First-principles data

crystal & symmetry & case & theory & remark & result & measured \\
\hline
BaPbSSe & R3m & neutral Se vacancy, 28 atoms/cell & HSE06@PBE & - & computed widest gap near the Fermi level 1.543 eV; computed gap between filled and empty levels 1.543 eV & - \\
2H-tungsten diselenide & - & - & HSE06@PBE & - & computed widest gap near the Fermi level 1.312 eV; computed gap between filled and empty levels 1.312 eV & band gap 1.16 eV (single crystal, indirect, photocurrent spectroscopy) \\
Rb3Cr2Cl9 & P63/mmc & - & LDA & - & computed widest gap near the Fermi level 1.379 eV; computed gap between filled and empty levels 1.379 eV & - \\
HfZrTi$_2$O$_8$ & I$\bar{4}$ & neutral O vacancy (site 2 of 2), 24 atoms/cell & r²SCAN & - & computed widest gap near the Fermi level 2.584 eV; computed gap between filled and empty levels 0.696 eV & - \\
theta-aluminum oxide & C2/m & neutral H at an interstitial site, 30 atoms/cell & BLYP & doubtful & computed widest gap near the Fermi level 1.830 eV & undoped Al2O3 (θ, C2/m): band gap 7.4 eV \\
NaAuF4 & I4/mcm & neutral Au vacancy, 24-atom cell & LDA & doubtful: the result may have an error that comes from the set-up or the analysis & computed widest gap near the Fermi level 0.980 eV & - \\
GeSi$_2$N$_4$ & R3m & - & r2SCANh & - & computed widest gap near the Fermi level 3.900 eV; computed gap between filled and empty levels 3.900 eV & - \\
2H-copper indium oxide & - & In-site Co, site fraction 1/8 & GGA-PBEsol & - & computed widest gap near the Fermi level 0.374 eV; computed gap between filled and empty levels 0.374 eV & - \\